| Formula | System | Method | Remark | Mean length of the stretching bonds [Å] |
|---|---|---|---|---|
| SiO₂(101) (α-cristobalite, 4.9 single silanols/nm²) | band of the O-H stretch of hydrogen-bonded OH bonded to Ru and Si (one mode per cell) at the reacting site after the step O-Ru(C5H5)(CO)2* + H2O → O-Ru(OH)(CO)2* + CpH (earlier: RuCpEt(CO)2 binds at O-H and loses Et as C2H6), lateral cell size 1.6 nm² | rev-vdW-DF2 | the product may have lower forms | 0.986 |